Simulation summary

At the AM05 level, Al substituting for Si (site 2 of 3) in Sn3Si3N8 (Pm) (1 in 6) (remark: doubtful: the moment doesn't fit the electron count, so bands are partly filled on this k-mesh) shows a total magnetic moment per cell of 0.773 μB and a max. atomic spin moment ms of 0.102 μB. At the PBE0@PBE level, tetragonal Bi2O2Se(101) (#139) (slab thickness = 11.2 Å) shows a calculated bandgap energy of 2.75 eV. At the RPBE level, a (0001) film of Y2O3 (about 10 Å thick) shows a calculated min. direct gap of 2.300 eV. According to SevenNet-l3i5 (machine-learned potential), orthorhombic PtRu2 (#71) has a volume of 14.5 Å³ per atom. According to DFT (r2SCAN), trigonal Al2As3Ga(11-20) (#156) (slab thickness = 10.1 Å) has a mean nearest-neighbour distance of 2.437 Å, a vertical distance between the film's topmost and bottommost nuclei of 8.478 Å and a minimum interatomic distance of 2.415 Å. According to PBE+D3(BJ), a nanosheet of rhombohedral InTe (#160) (3 ML) (remark: doubtful) has an electron affinity (EA) of 4.09 eV. According to DFT-PBEsol, rhombohedral Al4Cd(10-11) (#166) (slab thickness = 7.5 Å) has a γ_surf of 0.85 J/m². At the DFT (r2SCAN) level, orthorhombic MoSi4Ti(110) (#22) (slab thickness = 6.1 Å) (remark: doubtful: it includes the strain energy of another functional's geometry) shows a γ_surf of 2.43 J/m². At the CHGNet 0.3.0 (machine-learned potential) level, rhombohedral LaO2Rb(11-20) (#166) (slab thickness = 3.8 Å) shows a γ_surf of 0.43 J/m². At the rev-vdW-DF2 level, a sheet of Mo4SSe7 (Cm) (1 layer) shows a calculated min. direct gap of 1.509 eV. At the PET-OMAD-S (machine-learned potential) level, LaMg2In9 (P-3m1) shows a volume of 24.7 Å³ per atom. At the RPBE level, a neutral Al vacancy in InAlO3 (P63/mmc) (30-atom cell) shows a calculated max. energy gap near EF of 1.963 eV and a calculated E_LUMO − E_HOMO of 0.000 eV. According to DFT-PBE, zinc blende BP(110) (slab thickness = 9.6 Å) has an electron affinity (EA) of 5.08 eV. At the MACE-MPA-0 (machine-learned potential) level, CsAlSO (Imma) shows a Hill-averaged shear modulus GH of 25.98 GPa, a VRH Young's modulus of 65.20 GPa, a maximum phonon frequency at Γ (simulation cell) of 924.7 cm⁻¹, a ν_VRH of 0.255, a speed of sound (longitudinal, polycrystalline) of 4.722 km/s and a speed of sound (shear waves, polycrystal) of 2.708 km/s. According to DFT (LDA), Re incorporated on the W sublattice (Re_W) in 2H-SSeW (substituted fraction x = 1/8) (remark: doubtful) has a total magnetic moment per cell of 0.000 μB and a max. atomic spin moment ms of 0.000 μB. According to DFT (r2SCAN), N incorporated on the O sublattice (N_O) (4-fold site) in monoclinic NbO4Y (12.5% N substitution) has a total magnetic moment per cell of 1 μB and a max. atomic spin moment ms of 0.596 μB. At the r²SCAN+D3(BJ) level, a sheet of alpha-As2Te3 (C2/m) (2 layers) shows an IP of 4.83 eV. According to DFT-PBEsol, Cl substituting for O (next to 1 Cr and 2 Mn) in CrMnO4 (Cmmm) (1 in 16) has a density of electronic states g(E) within roughly 0.4 eV on either side of the Fermi level of 0.353 states/eV per atom, a spin polarisation in the vicinity of the Fermi level of -68.69 %, a total magnetic moment per cell of 2.943 μB and a max. atomic spin moment ms of 2.141 μB. According to r²SCAN+D3(BJ), a nanosheet of tetragonal Br2Ca2CuO2 (#139) (2 ML) has a workfunction of 5.50 eV. According to DFT-PBEsol, CaF2-type CoSi2(111) (slab thickness = 15.3 Å) has a γ_surf of 1.73 J/m². According to PET-OMat-S (machine-learned potential), monoclinic ordered Ta1.5Nb0.5C (#10) has an incompressibility of 226 GPa. According to DFT (r2SCAN), the (001) surface of scheelite SrWO4 (I41/a) (8.9 Å film) has a γ_surf of 0.54 J/m². At the PET-MAD-S 1.6+D3(BJ) (machine-learned potential) level, orthorhombic ordered Hf0.5Ti0.5O2 (#31) shows a volume of 11.4 Å³ per atom. At the PBE+D3 level, alpha-quartz GeO2(0001) (slab thickness = 9.5 Å) shows a calculated min. direct gap of 3.698 eV. In experiments on bulk GeO2 (hexagonal, quartz type, P3121), the band gap is 6.6 eV. At the PBE0@PBE level, tetragonal O2Sn (#87) shows a calculated max. energy gap near EF of 4.281 eV and a calculated E_LUMO − E_HOMO of 4.281 eV. Experiment gives O2Sn (P42/mnm) a band gap of 3.5 eV (n-type electrode). According to DFT (r2SCAN), a neutral Te-on-Zn antisite in Cd3ZnSeTe3 (R3m) (32-atom cell) has an average outward movement of the atoms coordinating the defect site of 0.255 Å and a maximum host-atom displacement of 0.377 Å. According to rSCAN, Au incorporated on the Mg sublattice (Au_Mg) in tetragonal Lu2MgS4 (#141) (substituted fraction x = 1/4) (remark: doubtful) has a total magnetic moment per cell of 0.338 μB and a max. atomic spin moment ms of 0.095 μB. According to HSE06@PBE, rhombohedral ordered CdS0.5Se0.5(11-20) (#160) (slab thickness = 8.6 Å) has an electron affinity (EA) of 4.21 eV. According to DFT-PBEsol, Al incorporated on the Si sublattice (Al_Si) in trigonal MgN2Si (#156) (substituted fraction x = 1/9) (remark: doubtful: the moment doesn't fit the electron count, so bands are partly filled on this k-mesh) has a total magnetic moment per cell of 0.778 μB and a max. atomic spin moment ms of 0.207 μB. According to HSEsol, the (100) surface of GeSiN2O (P21) (9.6 Å film) has a calculated min. direct gap of 4.496 eV. At the DFT-PBE level, trigonal AsGaInN (#156) shows a density of electronic states g(E) within roughly 0.2 eV on either side of the Fermi level of 0.112 states/eV per atom. According to PET-OMAD-S+D3(BJ) (machine-learned potential), a neutral missing Mo atom (v_Mo) in orthorhombic MoSSe (#62) (vs. pure elements, 24 atoms/cell) has an E_form of 5.61 eV.